formula & space group & system & method & result \\
\hline
NbPd$_3$Zn$_2$ & P4/mmm & - & PBEsol & bulk elastic modulus 183 GPa \\
V$_6$Mo$_3$Al$_2$Zn & Immm & - & HISS & volume per atom 13.8 Å³/atom \\
TaW4Mo & Cmm2 & - & EAM (force field) & lowest zone-center optical phonon frequency (negative if imaginary) 61.06 cm^-1 \\
InGaAlVAs4 & Pm & +2.4% uniaxial strain along [100] & optB86b-vdW & maximum atom-resolved spin moment 1.836 μB; strain energy per atom 2.938 meV per atom; σ (uniaxial, tension positive) 1.655 GPa \\